Computed values

According to DFT-LDA, B2 LiMg (Pm-3m) has a DOS within ~0.2 eV of E_F of 0.412 states/eV per atom and a mean carrier speed at the Fermi energy of 8.866 10⁵ m/s.